DFT results

formula  space group  functional  net spin moment [μ_B/atom]
FeSb2O4  #135  PBE+U  0.00